DFT results

Within PBE (216 sites), the NV⁻ center in 3C-SiC with Ge at the cap site under (+1.6, +0.4, 0)% strain is found to have an axial zero-field splitting (ZFS) constant D of 865.9 MHz and a non-axial zero-field splitting parameter E of 35.9 MHz.